DFT results

orthorhombic GeSe(100) covered by orthorhombic HfSi(001) by r2SCAN+rVV10 → shortest interfacial contact distance 2.44 Å, interfacial dipole energy 0.01 eV
InAlP2(001) with a RuO2 overlayer by r²SCAN → interface energy E_int -3.74 J/m^2
rhombohedral Bi(0001)/tetragonal SnO(001) Schottky contact by r2SCAN+rVV10 with HSE06 band edges (remark: this method failed a lab check: a barrier's change between two metals on one substrate) → barrier height ΦBn -0.13 eV, barrier height ΦBp 0.38 eV
monoclinic HfZrO4(001) [ferroelectric hafnia (100)] covered by bcc Li(100) by r2SCAN+rVV10 (remark: this method failed a lab check: work of separation) → ideal work of separation 1.58 J/m^2
Pt(111)/Li2CO3(001) stack by r2SCAN+rVV10 (remark: this method failed a lab check: a work of adhesion's change between two substrates) → ideal work of separation 0.50 J/m^2, work of adhesion Wad (at most 2γ_metal) 0.50 J/m^2, Young's contact angle 140 degrees
cubic Ge(110) covered by tetragonal Si3Ge(112) [diamond structure (110)] by r2SCAN+rVV10 → work of separation W_sep 2.93 J/m^2, shortest interfacial contact distance 2.41 Å, dipole at the interface -0.01 eV
P6/mmm NbAu2(11-20) on P4mm PbTiO3(100) by r2SCAN+rVV10 → shortest interfacial contact distance 2.00 Å, interfacial dipole energy 1.47 eV
cubic InSb(110) covered by trigonal CuScS2(11-20) by r2SCAN+rVV10 → ideal work of separation 0.57 J/m^2, shortest interfacial contact distance 2.61 Å, interfacial dipole energy 0.02 eV
cubic CoAl(110)/hexagonal InGaO3(11-20) Schottky contact by r2SCAN+rVV10 with HSE06 band edges (remark: this method failed a lab check: a barrier's change between two metals on one substrate) → barrier height ΦBn 0.25 eV, barrier height ΦBp 3.05 eV
GaAs(100) with an Y5Si3 overlayer by r2SCAN with HSE06 band edges (remark: this method failed its lab check) → barrier height ΦBn 0.15 eV, barrier height ΦBp 1.08 eV
Rh3Mo on amorphous HfO2 by r²SCAN (remark: a learned potential made the glass; this method failed a lab check: effective work function on HfO₂) → EWF 4.413 eV
SiC(110) (F-43m) covered by monoclinic As2Se3(010) by r2SCAN+rVV10 → ideal work of separation 0.95 J/m^2, shortest interfacial contact distance 2.02 Å, interfacial dipole energy -0.21 eV
AlGaN2(0001) with a CoAl overlayer by r2SCAN with HSE06 band edges (remark: this method failed its lab check) → barrier height ΦBn 1.59 eV, barrier height ΦBp 2.59 eV
Fm-3m HfO2(111), distorted by relaxation, on P63/mmc Co(0001) by r2SCAN+rVV10 (remark: an idealized interface; this method failed its lab check) → ion-clamped inverse interfacial capacitance Ci⁻¹ -0.6 m²/F, clamped-ion EOT penalty -0.2 Å
substitutional Sn on the Si site at the WSi2(110)/Si(001) interface, 1.12·10¹⁴ at./cm² by r²SCAN (remark: an idealized interface; this method failed its lab check) → interfacial segregation energy (Si bulk reference) -0.48 eV, E_seg (relative to bulk WSi2) -2.21 eV, E(impurity in WSi2) − E(impurity in Si) 1.73 eV, change in n-type Schottky barrier height (doped − undoped) -0.04 eV
amorphous Be0.9Ge0.1O1.1 on 4H-SiC by r2SCAN with hybrid band edges (remark: a learned potential made the glass; this method failed a lab check: barrier for electrons) → electron injection barrier 1.657 eV
I-42d AgGaTe2(110) on I-42d CuAlTe2(110) by r2SCAN+rVV10 with dielectric-dependent hybrid r2SCAN band edges (remark: not checked against measurements) → valence band offset ΔEv (positive if lower in CuAlTe2) 0.07 eV, conduction band offset ΔEc (positive if lower in CuAlTe2) -1.01 eV
SnSe2/GaTe bilayer by HSE06 with r2SCAN's spin-orbit shift → computed Eg(GaTe) 2.105 eV, computed Eg(SnSe2) 1.452 eV
Cu3Mo/amorphous SiO2 by r²SCAN (remark: a learned potential made the glass) → EWF 3.957 eV, separated-electrode WF 4.209 eV, unrelaxed W_sep 0.459 J/m^2
tetragonal TaO2(100)/cubic CdS(110) Schottky contact by r2SCAN+rVV10 with HSE06 band edges (remark: this method failed a lab check: a barrier's change between two metals on one substrate) → barrier height ΦBn -0.19 eV, barrier height ΦBp 2.30 eV
AlGaSb2(110) with an Y overlayer by r2SCAN with HSE06 band edges (remark: this method failed a lab check: a barrier's change between two contacts on one III–V crystal; this method failed a lab check: a barrier's change between two nitrides or other such compounds on Si or Ge) → barrier height ΦBn 0.33 eV, barrier height ΦBp 0.52 eV
Pnma Ni2Si(100) on I4/mmm Ca2ZnN2(001) by r2SCAN+rVV10 (remark: this method failed a lab check: work of separation) → ideal work of separation 2.16 J/m^2
H-terminated diamond(110) with a Re overlayer by r²SCAN → interface energy E_int 1.98 J/m^2
ReO3 on ZnO(10-10) by r2SCAN with HSE06 band edges (remark: this method failed its lab check) → barrier height ΦBn 0.83 eV, barrier height ΦBp 1.67 eV